## aqueous [Au(C3H3O4)(H2O)3]²⁺, square planar, singlet, ligand bound by 1 carboxyl O, protonated at carboxyl O; ligand, in any protonation state: malonate
B3LYP-D4/C-PCM with no outer waters results
Au–O(carboxyl) bond length: 1.963 Å
d_min(Au–OH2): 2.008 Å
largest Au–Ow bond distance: 2.051 Å